DFT (PBEsol) run on Ge self-diffusion along the Σ9 (221)[1-10] symmetric tilt grain boundary in diamond-cubic Ge, charge 0 (remark: not checked against measurements; a filled level lies in the conduction band, so the defect's own charge may not be the cell's) finished: E_m(Ge_i) along [1-10], self-interstitial = 0.38 eV